First-principles data

Crystal, Symmetry, System, Functional, Remark, Result
wurtzite aluminium nitride, -, "(N(i)–N(i)) defect complex, charge 0, C1 symmetry, atom: one of the defect's two N, with 1 N and 3 Al as neighbours", r²SCAN, -, largest eigenvalue of the on-site force-constant matrix (all other atoms held fixed) 66.6 eV/Å²; on-site force constant along the intermediate principal axis (all other atoms fixed) 34.7 eV/Å²; minimum principal value of the onsite force-constant tensor Φ_ii (all other atoms clamped) 9.68 eV/Å²
In-Ga-O in the amorphous phase (In:Ga at. ratio 3:1), -, "In atom (bonded to 7 O at 2.18 to 2.58 Å), defect-free, quenched sample 7", HSE06 on r2SCAN geometries, "such values missed their lab check, which had only other elements; a learned potential made the glass", C_Q (e²qQ/h) of ¹¹⁵In 129 MHz
m-hafnium dioxide, -, "(S(O)–Zr(Hf)) defect complex, charge -1, spin 1/2, on the O site with 3 Hf at a mean 2.08 Å, about C1 symmetry, nucleus: Hf with 7 O at 2.05 to 2.27 Å, 3.16 Å from the atom with the most spin", HSE06, -, Voronoi spin population of the atom 0.102 electrons; p contribution to the site's PAW-sphere spin magnetisation 0.002 electrons; d-orbital spin population in the atom's PAW sphere 0.085 electrons
amorphous SiO2 with 4.1 OH/nm², -, "gain peak (mostly the C-H stretch of CH2 bonded to C and N; the higher in wavenumber of 2 such) in the infrared difference spectrum (after less before, reacting groups only, field normal to the surface, 20 cm-1 line width) of the step O-H* + SiMe3(NC4H8) → O-SiMe2(NC4H8)* + CH4, 1.5 nm² cell", r2SCAN+rVV10, "such values missed their lab check in r2SCAN+rVV10; one small patch, and a learned potential made the glass; the product may have lower forms", wave number (harmonic) 3020 cm⁻¹
interstitial H atom near the interface of a Si3N4 layer on Si(001), -, "1.5 Å into the amorphous Si3N4 from interface 2, bonded to 1 N at charge +1, bonded to 1 Si at charge -1", HSE06, one site in one model; its depth differs with its charge, "integrated spin density in charge state -1 0.00 μ_B; closest-neighbor bond length of the H atom, to Si, charge state -1 1.463 angstrom; IAO-based partial atomic charge on H at total charge -1 -0.18 e"
polar orthorhombic (Pca21) HfO2 with Gd on 6.25% of the cation sites and compensating vacancies on 1.56% of the O sites, -, "(001) film at 0% biaxial strain, one quasi-random Hf30Gd2O63 cell, uniform polarization reversal through the tetragonal structure", GGA-PBEsol, not checked against measurements, "ferroelectric switching energy barrier 68.0 meV per formula unit; ΔE between final and initial polarization states, E_final − E_initial, with dopants kept on their original sites 20.9 meV per formula unit; P_s along c (ΔP/2) 49.3 μC/cm2"
surface decomposition of CH2NH* to CH2N* + H* on the Al termination of Ni2Al3(10-11), -, -, harmonic transition-state theory on r2SCAN+rVV10//rev-vdW-DF2, the same calculation in rev-vdW-DF2 missed its lab check on barriers; the surface itself rearranges, "log10(k_f/s⁻¹) at 200 °C -3.0; log10(k_f/s⁻¹) at 300 °C -0.1; log10(k_f/s⁻¹) at 400 °C 1.9; 300 °C reverse rate constant per site at unit coverages, log10(k/s⁻¹) -2.9; log10 of the fraction of gas-phase collisions with the surface that lead to reaction at 300 °C 0.0"
W(NtBu)2(NMe2)2 adsorbed on bare wurtzite ZnO(10-10), -, "coverage 0.54 per nm², intact", ωB97M-V//r2SCAN+rVV10, not checked against measurements, "adsorption energy, negative when adsorption is favourable -3.56 eV"
In-Ga-O in the amorphous phase (In:Ga at. ratio 2:1), -, "O atom (bonded to 2 In and 1 Ga at 1.85 to 2.28 Å), defect-free, quenched sample 5", r²SCAN, such values missed their lab check; a learned potential made the glass, ¹⁷O quadrupolar coupling constant C_Q 4.92 MHz; quadrupolar asymmetry 0.50
"SiHCl3* → SiCl3* + H* over RuSi(110) in the CsCl structure type, Ru/Si-terminated, carrying 3.1 PF3/nm²", -, 0.97 nm² cell, harmonic transition-state theory on RPBE//rev-vdW-DF2, "may be too fast, as any rise to the separated fragments isn't counted", "log10 of the reactive sticking coefficient at 300 °C, neglecting site blocking by the layer -17.6"
Ga-Zn-O in the amorphous phase (Ga:Zn at. ratio 2:1), -, "Zn atom (neighbours O at 1.85, 1.85 and 1.95 Å; nearest metal Zn at 2.96 Å; 2.29 Å from the defect) at an O vacancy (charge +2; the missing O was bonded to 2 Ga and 1 Zn; nearest metals Ga at 2.3 Å, Zn at 2.3 Å, Ga at 2.4 Å, Ga at 3.1 Å and Ga at 3.4 Å)", HSE06 ΔSCF on r2SCAN geometries, "not checked against measurements; a learned potential made the glass; without the cell's charged background, about 0.2 eV higher per unit of positive charge", Zn 2p BE shift vs. mean Zn BE of the defect-free film 0.27 eV
N diffusion along the Σ5 (210)[001] symmetric tilt grain boundary in fcc Ir, -, -, r²SCAN, this method missed its lab check, ΔE for moving the solute from its most stable bulk Ir site to the segregation site (negative = downhill) -1.22 eV
the second transition state in the aqueous cleavage of the Si-N bond of Si(NH2)2-NH in the ring Si(NH2)2NH(SiH2NH)3 (a cluster model of silicon nitride) by acid hydrolysis with H3O⁺, -, "3 further explicit waters, etchant at 1 mol/L, associative path; at this point: H transfer", ωB97M-V/SMD//B3LYP-D4, -, Wiberg bond index of the Si–N bond to the leaving group 0.74; IAO charge on the central Si atom 1.71 e; charge of the departing N atom in the intrinsic atomic orbital basis -1.18 e
formation of Rh(CO)2* and CH2CHCH2* from Rh(CH2CHCH2)(CO)2* on rhodium (211) precovered with NH at an areal density of 7.5 × 10¹⁴ cm⁻², -, 1.07 nm² cell, harmonic transition-state theory on r2SCAN+rVV10//rev-vdW-DF2, "the same calculation in rev-vdW-DF2 missed its lab check on clean surfaces' barriers; the layer rearranges into a higher form than its reference, and a lower one may exist; the slab's lower magnetic state isn't used; may be too fast, as any rise to the separated fragments isn't counted", "log10(k_f/s⁻¹) at 200 °C 8.2; log10(k_f/s⁻¹) at 300 °C 9.1; log10(k_f/s⁻¹) at 400 °C 9.7; log10 of the reactive sticking coefficient at 300 °C, neglecting site blocking by the layer 0.0"
Al(C2H5)2Cl* fragmentation step giving Al(C2H5)Cl* + C2H5* on a RuAl(110) slab with an Al/Ru mixed termination, -, -, rev-vdW-DF2, this method missed its lab check, reaction barrier measured from the adsorbed reactant 0.19 eV; transition-state energy relative to the gas-phase reactant -2.16 eV
4H-carborundum, -, "Ca(Si), 4H polytype, charge -1, spin 1/2, on the quasi-cubic site of Si, about Cs symmetry, nucleus: Si with 4 C at 1.86 to 1.90 Å, 1.86 Å from the atom with the most spin, mean of 3 alike", HSE06, -, Voronoi spin population of the atom 0.002 electrons; s-projected spin magnetization within the atom's PAW sphere -0.003 electrons; p contribution to the site's PAW-sphere spin magnetisation -0.009 electrons; d-orbital spin population in the atom's PAW sphere 0.010 electrons
diamond-cubic Ge, Fd-3m, "Pd on Ge's site, net spin 1 μB at charge -1 and 0 μB at charge -2", HISS, the spin is unsure; such values missed their lab check, "relaxation energy in charge state -1, from the equilibrium geometry of charge state -2 0.16 eV; Huang–Rhys S of the final charge state -1 after a vertical transition at the geometry of charge state -2 15; effective phonon energy ħΩ in charge state -1, along the -1/-2 configuration coordinate 11 meV; relaxation energy in charge state -2, from the equilibrium geometry of charge state -1 0.12 eV; Huang–Rhys S of the final charge state -2 after a vertical transition at the geometry of charge state -1 14; effective phonon energy ħΩ in charge state -2, along the -1/-2 configuration coordinate 9 meV"
hafnon (hafnium orthosilicate), -, "(F(O)–Ti(Hf)) defect complex, charge 0, spin 1/2, about Cs symmetry, nucleus: Ti with 7 O at 2.01 to 2.33 Å, part of the defect and with the most spin", HSE06, "transition-metal guests' couplings missed their lab check; much of the isotropic part may be the PAW potential's error; the orbital term is left out, and may be large", A_iso(⁴⁷Ti) 46.3 MHz
bimolecular gas-phase exchange SnH2Cl2 + SiH4 → SnH3Cl + SiH3Cl, -, -, ωB97M-V//ωB97X-D3(BJ), not checked against measurements, enthalpic barrier at 298 K from infinitely separated reactants along the singlet reaction path 134.5 kJ/mol
copper, Fm-3m, "pair of substitutional Al and Co atoms on the Cu sublattice, 108-site supercell, 4.38 Å apart, on lattice sites 4.37 Å apart, sharing 2 host neighbours", r²SCAN, -, shortest Co-Cu interatomic distance 2.53 angstrom; displacement of Co from the ideal lattice site 0.01 angstrom
"a 4-atom Sn cluster on bare Si(100), with buckled dimers (p(2×2))", -, "lowest form found, unreacted with the surface", rev-vdW-DF2, the same calculation in r2SCAN+rVV10 missed its lab check; may include a change of the surface itself; a cluster changed between flat and heaped in this method; the flat form isn't level, energy released per atom when isolated adatoms aggregate into the cluster (positive if exothermic) 0.27 eV; E_(N−1) + E_1 − E_N (adsorbed clusters and isolated adatom) 0.14 eV
the aqueous equilibrium [Fe(CH2N5)(H2O)5]⁺ ⇌ [Fe(CH2N5)(OH)(H2O)4] + H⁺, -, "ligand, in any protonation state: 5-aminotetrazolate", PBE0-D3(BJ)/SMD//B3LYP-D4 with 12 explicit outer waters, the same calculation in ωB97M-V/SMD missed its lab check; the method's mean absolute error on like measurements is 2.2 log units, "dissociation constant (pKa, 25 °C) 7.5"
the reaction HI* → H* + I* on Mo(110) precovered with 4.5 N(CH3)2 per nm², -, 1.12 nm² cell, harmonic transition-state theory on RPBE//rev-vdW-DF2, "the layer rearranges into a higher form than its reference, and a lower one may exist; the saddle is mainly another motion than the bond's breaking", "300 °C reverse rate constant per site at unit coverages, log10(k/s⁻¹) -8.0"
hydrogen-passivated germanium (111) surface, -, "neutral Se atom on Ge's site, 1.25 nm² cell", HSE06-D3(BJ)//r2SCAN+rVV10, r2SCAN+rVV10 missed its lab check; includes a rearrangement of the surface, segregation energy from layer 8 to the first subsurface layer (negative if favourable) -0.74 eV; segregation energy from the eighth atomic layer to the third atomic layer (negative if favourable) 0.07 eV